First-principles data

*SiHOH → *SiOH + *H over Ru(10-11) by r2SCAN+rVV10//rev-vdW-DF2 (remark: not checked against measurements) -> Δ_rE for separately adsorbed species -0.92 eV
surface reaction chain-C6(ads) → CCCCC(ads) + C(ads) on Mo(321), chain-C6: a chain of bare carbon atoms by rev-vdW-DF2 (remark: not checked against measurements) -> Δ_rE for separately adsorbed species -0.33 eV